LiCuAl$_2$S$_4$ [I-4, no. 82] / r²SCAN (remark: without LO-TO splitting) / top optical phonon 439 cm-1
BaCrF$_6$ [R-3m, no. 166], (0001)-plane biaxial strain: +1% / r2SCAN+rVV10 (remark: doubtful: the run may have ended in a false, metastable or unconverged electronic or spin state) / calculated band gap 0.00 eV
Ba$_2$CuNiO$_4$ [C2/m, no. 12], (001)-plane biaxial strain: -2% / SCAN0 / largest spin moment on one atom 0.670 μB
AgAlSiTe$_3$Se [P1, no. 1] / PBEsol / bulk modulus 34 GPa
Cd$_5$ZnS$_4$Se$_2$ [Pmm2, no. 25] / SevenNet-0 (machine-learned potential) (remark: without LO-TO splitting) / top optical phonon 268 cm-1
Sr2Pt3Sn [R-3m] / r2SCAN+D3(BJ)-ATM+SOC / energy of formation -0.87 eV/atom
GaAl$_4$As$_4$P [I-4m2, no. 119] / HSE06 / calculated band gap 2.06 eV
anti-Ruddlesden-Popper Ca$_4$P$_2$O / LDA / volume 20.5 Å³/atom
Rh$_2$PtNiAl$_4$ [R-3m, no. 166], +1.5% [1-100]/[0001] shear strain / r²SCAN / lowest optical phonon at the zone centre (negative if imaginary) 101.3 cm⁻¹
Ba$_2$BiSb$_2$ [Immm, no. 71] / optB88-vdW / density of states within about 0.2 eV of the Fermi level 0.464 states/eV per atom
VInSbF$_6$ [P3, no. 143], (0001)-plane biaxial strain: +1% / PBEsol+DMFT / largest lasting moment of a d shell in the paramagnet 2.971 μB / largest instantaneous moment of a d shell 3.005 μB
CaAg$_2$La [Fm-3m, no. 225] / OFR2 / density of states within about 0.2 eV of the Fermi level 0.777 states/eV per atom / mean Fermi velocity 4.224 10⁵ m/s
SnGe$_4$Si [Imm2, no. 44], 4.5 GPa / QSGW / calculated smallest direct gap 0.865 eV
CsNaCdO$_2$ [C2/m, no. 12] / r²SCAN / calculated band gap 1.64 eV
Mn$_2$Co$_3$Ga [Cmmm, no. 65] / PBEsol+DMFT / largest lasting moment of a d shell in the paramagnet 3.290 μB / largest instantaneous moment of a d shell 3.504 μB
ottemannite (tin sesquisulfide), +1.5% strain along [010], no Poisson relaxation / r²SCAN / calculated band gap 0.97 eV; vs observed: unstrained Sn2S3 (Pnma): band gap 1.1 eV
WMo$_6$ [R-3m, no. 166] / r²SCAN / phonon-limited resistivity at 300 K 6.1 μΩ cm
ordered Li$_3$Sb$_{0.5}$As$_{0.5}$ [P4/nmm, no. 129], (2,2) superlattice / rMS-RPBEl (remark: doubtful) / mean electron mass 0.37 m_e
L12 FePd3 [Pm-3m], at 5 GPa / r2SCAN+SOC / net moment 1.10 μB/atom; vs observed: FePd3 (Cu3Au type (L1_2), Pm-3m) at ambient pressure: saturation moment per atom 0.975 μB
Ba$_3$LaO$_4$ [C2/m, no. 12], (001)-plane biaxial strain: -3% / r²SCAN (remark: without LO-TO splitting) / top optical phonon 384 cm-1
Sr$_2$CuO$_2$I [R-3m, no. 166] / PBEsol (remark: doubtful: two programs disagree under PBEsol) / mean electron mass 0.55 m_e
Sc$_6$WO$_{12}$ [R-3, no. 148], +1.8% [1-100]/[0001] shear strain / TPSSh / calculated smallest direct gap 4.389 eV
Rb$_2$TlI$_3$ [Immm, no. 71] / HSE06 / volume 49.3 Å³/atom
Li$_2$Ba$_2$ZrSeS$_4$ [C2/m, no. 12] / PBEsol / longitudinal speed of sound in a polycrystal 4.311 km/s / transverse speed of sound in a polycrystal 2.464 km/s / elastic Debye temperature 284.6 K